{"formula": "Sn2Ti2S5Te3", "sg": "Pm", "xc": "TPSS", "remark": "doubtful: the average over energy may be far from the value at the Fermi level itself, and can even change the other way", "N(E) within ~0.4 eV of EF [states/eV per atom]": 0.353}